{"formula": "C diffusion along the Σ11 [1-10] symmetric tilt boundary with a (332) boundary plane in fcc Cu", "xc": "DFT (PBEsol)", "remark": "the same calculation in r2SCAN missed its lab check", "migration barrier of the interstitial C (along [1-10]) [eV]": 0.78, "migration barrier of the interstitial C (along [11-3]) [eV]": 1.80}